First-principles data

rVV10 predicts that C5H12N2S (P21/c) (at 1 GPa) (remark: without LO-TO splitting) has a top optical phonon of 3235 cm-1.
PET-OMat-S (machine-learned potential) predicts that Ti2Nb3Co5 (P4/mmm) has an elastic constant C44 of 69.07 GPa, a Poisson's ratio (Hill average) of 0.357, a longitudinal speed of sound in a polycrystal of 5.652 km/s, a transverse speed of sound in a polycrystal of 2.665 km/s and an elastic Debye temperature of 372.9 K.
PET-OMAD-S (machine-learned potential) gives Y2Hg2In (P4/mbm) an energy of formation of -0.58 eV/atom.
DFT-PBEsol gives ordered Mg0.875Zn0.125 (P-6m2) a lattice constant a of 6.226 Å, a lattice constant c of 5.025 Å, a density of 2.318 g/cm³, a mean distance to the nearest neighbour of 3.068 Å, a shortest distance from Mg to its first shell of neighbours of 3.044 Å and a longest distance from Mg to its first shell of neighbours of 3.182 Å.